| crystal | symmetry | system | method | result |
|---|---|---|---|---|
| Mg6GeSb | P4/nmm | pair: Ge Sb | PET-MAD, in a cluster expansion on structures that the potential relaxed and DFT didn't | order–disorder transition temperature from an MLIP-based cluster expansion 1360 K; antisite concentration at 1000 K from a cluster expansion fitted to a machine-learned potential 13.1 %; ordering energy from an MLIP-based cluster expansion 21 meV per atom |
| Mg₂Cu₃Zn | R-3m | pair: Cu Zn | PET-MAD, in a cluster expansion on structures that the potential relaxed and DFT didn't | order–disorder transition temperature from an MLIP-based cluster expansion 190 K; temperature for complete loss of chemical long-range order from an MLIP cluster expansion (CE) 200 K; antisite concentration at 1000 K from a cluster expansion fitted to a machine-learned potential 75 %; ordering energy from an MLIP-based cluster expansion 11 meV per atom |